Calculated properties

compound  symmetry  system  functional  result
(110)-oriented Al2BaTe4 surface  Fddd, #70  -  r2SCAN+rVV10  surface energy γ 0.41 J/m²
ordered TiGe0.5Si1.5  Pmmn, #59  -  r2SCAN meta-GGA  net spin moment 0.00 μB per atom
AsSi  R3m, #160  -  HSE06+D3  formation energy per atom -0.07 eV/atom
BInTi  P-6m2, #187  -  r2SCAN meta-GGA  formation energy per atom -0.63 eV/atom
BeS  Cc, #9  -  r2SCAN meta-GGA  signed distance to the hull of all other phases (positive above) 73 meV per atom
La3IrO6  R-3  -  the study of doping limits (r2SCAN, against HSE06's band edges)  p-type Fermi-level pinning energy above the valence-band maximum -0.83 eV; n-type pinning energy below the CBM 2.68 eV
SmPd2Pb  Pmma  (001) surface  the study of adsorption in BEEF-vdW (on RPBE's structures)  Bayesian error estimate for the CH3 adsorption energy (BEEF-vdW) 0.30 eV
(N2O)(PF5)7  P3m1  -  r2SCAN+rVV10  shear modulus 6 GPa; Young's modulus 15 GPa